{"compound": "NaNiF3", "space_group": "Pnma", "method": "r2SCAN", "maximum local magnetic moment [Bohr magnetons]": 1.69, "μ_0M [T]": 0.00, "energy of the lowest non-ferromagnetic order relative to the ferromagnetic state [meV per magnetic atom]": -63, "measured": "ordered moment = 2.2 μB (perovskite, for Ni, neutron diffraction); NaNiF3 (phase not stated): saturation moment per atom = 0.0118 μB (in a saturating field, 77 K, weak ferromagnetic moment of canted antiferromagnet)"}